RPBE at r²SCAN's lattice predicts that the N–Si complex (N(C)–Si(C)) in C in Fd-3m, no. 227 (charge -1, Cs symmetry) has an average N–C bond length over 2 bonds to the defect N of 1.381 Å and a Si-N bond distance at the defect site of 1.625 Å.
DFT (r2SCAN) predicts that an additional N atom in a-Ta50N32O18 (in one cell, at the highest saddle of the easiest endless path, with nearby atoms Ta 1.98, Ta 2.03, Ta 2.08, Ta 2.13 Å away) (remark: a learned potential made the glass) has a net Bader charge of the nitrogen atom of -1.55 e, an est. partial vol. of N of 7.1 Å3 and a Δr_max over all host atoms (found for Ta) of 0.37 Å.
r²SCAN+rVV10 predicts that a SrTiO3–SrHfO3 perovskite superlattice with (110) orientation (2 and 2 cation planes in turn, stress-free, space group Pc, pseudocubic axes a ≤ b) (remark: this method missed its lab check; the cell is polar, so this may be a frozen ferroelectric's response; omits the quantum motion that keeps real SrTiO3 non-polar) has a soft phonon frequency for polarization along a of 188 cm-1, a soft-mode wavenumber along b of 188 cm-1, a soft TO mode frequency for E ∥ c of 156 cm-1, a soft-mode share of the a-axis lattice permittivity of 0.16, a soft-mode fraction of the ionic dielectric constant along b of 0.16 and a soft-mode share of the c-axis lattice permittivity of 0.15.
r²SCAN+rVV10 on rescaled rev-vdW-DF2 geometries predicts that N at a subsurface interstitial site of Si-terminated ZrSi2(021) (axes c < a < b, the most weakly bound atom of an adsorbed layer of 4.9 N atoms/nm² (3 per cell), with the others left on the surface, most stable site up to 2.58 Å deep) (remark: the same calculation in rev-vdW-DF2 missed its lab check on pure metals) has an energy relative to the adsorbed state N* of 0.21 eV.
DFT-LDA gives anatase TiO2 with 2 Al for Ti and 1 O vacancy in 32 formula units (lowest arrangement found, stress-free, space group C2/m, the ideal anatase cell's axes a ≤ b) (remark: the same calculation in r2SCAN+rVV10 missed its lab check) a soft phonon frequency for polarization along a of 248 cm-1, a soft-mode wavenumber along b of 238 cm-1, a soft TO mode frequency for E ∥ c of 349 cm-1, a soft-mode share of the a-axis lattice permittivity of 0.15, a soft-mode fraction of the ionic dielectric constant along b of 0.13 and a soft-mode share of the c-axis lattice permittivity of 0.42.
hybrid DFT (HSE06) gives P on Si's site in ZrSiO4 in I41/amd (charge 0, spin 1/2, about Cs symmetry, nucleus: O with 1 Si at 1.61 Å and 2 Zr at 2.19 Å, 2.19 Å from the atom with the most spin) (remark: this charge is never the stable one; the sign means little, as η is near 1) an electric quadrupole interaction constant eQV_zz/h of O-17 of -2.73 MHz and an EFG asymmetry parameter η of 0.97.
PBE0-D3(BJ)//ωB97X-D3(BJ) predicts that the gas-phase oxidative addition RhH(CO)3 + CH3OH → RhH2(CH3O)(CO)3 (remark: the same calculation in ωB97M-V missed its lab check on transition metals' reaction enthalpies) has a heat of reaction ΔH at 298 K of 82.5 kJ mol⁻¹.
B3LYP-D4/C-PCM predicts that the first transition state in the aqueous cleavage of the Sn-O bond of Sn(OH)3-OGa(OH)2(H2O) (a cluster model of an oxide of In, Ga, Zn or Sn, such as IGZO or ITO) by HF2⁻ (3 further explicit waters, etchant at 1 mol/L, a path on which the metal first binds the new group; at this point: Sn-F forms and H transfer) has a Sn–O(leaving group) distance of 2.159 Å, a magnitude of the unstable-mode frequency of 44 cm-1, a length of the partially formed Sn-F bond of 3.107 Å and an angle between the forming bond and the leaving-group bond of 90 deg.
LAK on r²SCAN geometries predicts that an O atom (bonded to 2 In, 1 Ga and 1 Zn; 3.76 Å from the defect) at interstitial H (charge +1; as a hydroxyl; nearest metals In at 2.4 Å, Zn at 2.6 Å, In at 2.6 Å, In at 2.9 Å and Ga at 3.0 Å) in amorphous mixed oxide of indium, gallium and zinc in the atomic proportions 3:1:1 (remark: such values missed their lab check; a learned potential made the glass) has a ¹⁷O quadrupolar coupling constant C_Q of -1.99 MHz.
DFT (r2SCAN) gives the 13 O atoms (those within 4 Å of the defect) at an O vacancy (charge +2; the missing O was bonded to 1 In, 1 Ga and 2 Zn; nearest metals Zn at 2.1 Å, Zn at 2.3 Å, Ga at 2.3 Å, In at 2.6 Å and Ga at 2.9 Å) in amorphous mixed oxide of indium, gallium and zinc in the atomic proportions 1:1:4 (remark: not checked against measurements; a learned potential made the glass; without the cell's charged background, about 0.2 eV higher per unit of positive charge) a mean O 1s ΔBE (initial state, same atoms, defective minus defect-free) of 0.30 eV.
LAK on r²SCAN geometries gives a Ga atom (bonded to 5 O; 3.51 Å from the defect) at an O vacancy holding one H (charge +1; as H on metal; the missing O was bonded to 3 Ga; nearest metals Ga at 1.9 Å, Ga at 2.0 Å, Ga at 2.3 Å, Ga at 3.4 Å and Ga at 3.4 Å) in amorphous Ga-Zn oxide (Ga:Zn = 5:1) (remark: such values missed their lab check; a learned potential made the glass) a nuclear quadrupole coupling constant C_Q of ⁷¹Ga of 18.8 MHz.
r²SCAN+rVV10 predicts that the reaction O-H* + O-Zr(C5H5)(NMe2)2* → (O)2Zr(C5H5)(NMe2)* + HNMe2 (later ligand exchange; following O-H* + ZrCp(NMe2)3 → O-Zr(C5H5)(NMe2)2* + HNMe2; the grafted Zr is bonded to two O and one OH of the surface) on hydroxylated monoclinic-phase ZrO2(001) at 7.5 bridging OH per nm² (1.07 nm² cell) has a pre-reaction HOMO level of the slab relative to E_vac of -5.28 eV, an energy of the slab's lowest unoccupied state relative to the vacuum level before reaction of -2.23 eV, a slab HOMO energy vs. vacuum after reaction (any gas-phase product removed) of -5.36 eV and a position of the reacted slab's lowest empty electronic state relative to E_vac after release of any product gas of -2.21 eV.